Formula & Space group & Case & Method & Remark & Result \\
\hline
rhombohedral Pd & R$\bar{3}$m, no. 166 & (0001) facet, d$_{slab}$ = 4.5 Å & WC & - & density of states N(E) averaged over approximately E$_F$ ± 0.2 eV 2.344 states/eV per atom \\
triclinic Sn$_2$HgBi$_2$ & P$\bar{1}$, no. 2 & (100) facet, d$_{slab}$ = 8.8 Å & DFT-HSE06 & doubtful & density of states N(E) averaged over approximately E$_F$ ± 0.2 eV 0.367 states/eV per atom \\
Ni6Cu3Sn2Sb & P-3m1 & (10-10) surface, 7.2 Å film & DFT-PBEsol & doubtful & density of states N(E) averaged over approximately E$_F$ ± 0.2 eV 0.714 states/eV per atom \\
Ni4CuSe8 & F-43m & (001) surface, 9.9 Å film & r²SCAN+rVV10 & - & density of states N(E) averaged over approximately E$_F$ ± 0.2 eV 0.494 states/eV per atom \\
tetragonal Nb$_8$Ni & I4/mmm, no. 139 & (110) facet, d$_{slab}$ = 6.8 Å & r²SCAN+rVV10 & - & density of states N(E) averaged over approximately E$_F$ ± 0.2 eV 1.151 states/eV per atom \\
tetragonal TaRhAl$_2$ & P4/mmm, no. 123 & (110) facet, d$_{slab}$ = 8.3 Å & SOGGA & - & density of states N(E) averaged over approximately E$_F$ ± 0.2 eV 0.553 states/eV per atom \\
tetragonal Ta$_4$Rh$_5$In & P4/mmm, no. 123 & (110) facet, d$_{slab}$ = 6.1 Å & WC & - & density of states N(E) averaged over approximately E$_F$ ± 0.2 eV 0.804 states/eV per atom \\
tetragonal In$_4$SnTe$_5$ & I4/mmm, no. 139 & (001) facet, d$_{slab}$ = 15.5 Å & DFT-PBEsol & - & density of states N(E) averaged over approximately E$_F$ ± 0.2 eV 0.445 states/eV per atom \\
monoclinic EuIn$_4$ & C2/m, no. 12 & - & DFT-r2SCAN & - & density of states N(E) averaged over approximately E$_F$ ± 0.2 eV 0.331 states/eV per atom; spin polarization near E$_F$ 26.26 %; largest atomic spin magnetic moment 6.979 μB \\
orthorhombic La$_3$Cu & Pnma, no. 62 & (100) facet, d$_{slab}$ = 3.5 Å & DFT-HSE06 & - & density of states N(E) averaged over approximately E$_F$ ± 0.2 eV 1.449 states/eV per atom \\
monoclinic Pt$_2$GeSi$_2$ & P2$_1$/m, no. 11 & (100) facet, d$_{slab}$ = 11.9 Å & DFT-HSE06 & - & density of states N(E) averaged over approximately E$_F$ ± 0.2 eV 0.339 states/eV per atom \\
ZrCo6Si6 & P6/mmm & (10-11) surface, 7.3 Å film & DFT-r2SCAN & - & density of states N(E) averaged over approximately E$_F$ ± 0.2 eV 0.665 states/eV per atom \\